Calculated properties

With r2SCAN+rVV10, we obtain for the etch step (*O)3TiF + H2O(g) → (*O)2TiF(OH)···*OH (H2O adding across the Ti-O back bond; Ti in place of the reacting Si atom) on (101)-oriented α-cristobalite SiO2 with 4.9 single surface silanol groups per square nanometer (1.63 nm² cell) (remark: not checked against measurements) a reactant adsorption energy (negative if bound) of -0.74 eV, a ΔE_rxn from isolated reactants to product of -0.23 eV and a product energy relative to the separated reactants at the best site found of -0.49 eV.

With HSE06-D3(BJ)//r2SCAN+rVV10, we obtain for the reaction AsH3(g) → AsH2* + H* (dissociative adsorption) at the two atoms of one dimer (bare Si and bare Si) on clean Si(001)-2×1 at an in-plane strain of +3.0% (2.51 nm² cell) (remark: not checked against measurements) an adsorption energy before reaction (negative if bound) of -1.16 eV and an energy of reaction, from isolated reactants to product of -2.65 eV.